DFT results

optB88-vdW//rev-vdW-DF2 gives the reaction Si3H8* → SiH3SiH2* + SiH3* on Si-terminated MnP-type RhSi(011) (axes b < a < c) precovered with 10.1 F per nm² (1.58 nm² cell) (remark: the same calculation in rev-vdW-DF2 missed its lab check on clean surfaces' barriers; the layer has a lower arrangement that the search missed; the surface itself rearranges; counts from the reactant's rearranged layer; the top may be too high, as its layer is in a higher form than the reactant's; may include a further rebuilding of the surface; only an estimate, as no saddle converged) an E_TS relative to the gas-phase reactant of 0.46 eV.

optB88-vdW//rev-vdW-DF2 gives the reaction WOCl4* → WOCl3* + Cl* on Si-terminated tetragonal WSi2(112) precovered with 5.6 I per nm² (1.24 nm² cell) (remark: the same calculation in rev-vdW-DF2 missed its lab check on clean surfaces' barriers; the layer has a lower arrangement that the search missed; the barrier may be too high, as the path starts above the reactants' lowest state; the saddle has no imaginary mode on a rigid slab; the surface itself rearranges; the layer rearranges into a higher form than its reference, and a lower one may exist; may include a further rebuilding of the surface; any barrier to entering the layer is left out) an E_TS relative to the gas-phase reactant of -0.01 eV.